Simulation summary

Task: estimate the PBEsol+U result for CuBiS$_{2}$ in No. 62 (+1.2% biaxial strain in the (001) plane).
Answer: electron effective mass 0.40 electron masses

Task: estimate the HSE06@PBE result for GaAlSb$_{2}$ in No. 26.
Answer: computed band gap 1.05 eV

In experiments on TiO2 (P42/mnm), the formation enthalpy is -942 kJ/mol (rutile, 298 K).
Task: estimate the revTPSS result for rutile TiO2 in P42/mnm (remark: doubtful: it includes the strain energy of another functional's geometry).
Answer: formation energy -2.99 eV per atom

Task: estimate the SevenNet-l3i5 (machine-learned potential) result for EuZnAlP$_{2}$ in No. 10 (remark: doubtful: it relaxed to a cell whose proportions differ from the given one's by over 8%).
Answer: bulk modulus 59 GPa